Simulation summary

Calculations on the reaction O-H* + HfCl4 → O-HfCl3* + HCl at a full inhibitor layer of 1,3-diisopropylimidazol-2-ylidene (bound by IiPr + H* → C9H17N2*; 0.7 per nm²) on amorphous SiO2 with 4.1 OH per nm² (1.45 nm² cell) with r²SCAN+rVV10 (remark: one patch of a glass that a learned potential made; the slab has a lower form) yield a transition-state H–Cl distance (reacting atoms) of 1.38 Å, a transition-state Hf–O distance (reacting atoms) of 2.07 Å, a transition-state O–H distance (reacting atoms) of 1.54 Å and a transition-state Hf–Cl distance (reacting atoms) of 3.00 Å. Calculations on the reaction O-H* + MoCl5 → O-MoCl4* + HCl at a full inhibitor layer of bis(dimethylamino)dimethylsilane (bound by SiMe2(NMe2)2 + H* → SiC4H12N* + C2H7N; 1.8 per nm²) on amorphous Al₂O₃ with 7.2 OH/nm² (1.11 nm² of surface per supercell) with r²SCAN+rVV10 (remark: one patch of a glass that a learned potential made; the slab has a lower form) yield a transition-state H–Cl distance (reacting atoms) of 1.46 Å, a transition-state Mo–O distance (reacting atoms) of 1.86 Å, a transition-state O–H distance (reacting atoms) of 1.34 Å and a transition-state Mo–Cl distance (reacting atoms) of 2.76 Å. With r²SCAN+rVV10, we obtain for the reaction O-H* + HfCl4 → O-HfCl3* + HCl at a full inhibitor layer of acetylacetone (enol) (bound by Hacac + OH* → C5H7O2* + H2O; 3.1 per nm²) on amorphous Ta₂O₅ with 4.7 OH/nm² (1.27 nm² of surface per supercell) (remark: one patch of a glass that a learned potential made; the slab has a lower form) a transition-state H–Cl distance (reacting atoms) of 1.40 Å, a transition-state Hf–O distance (reacting atoms) of 2.06 Å, a transition-state O–H distance (reacting atoms) of 1.43 Å and a transition-state Hf–Cl distance (reacting atoms) of 3.16 Å.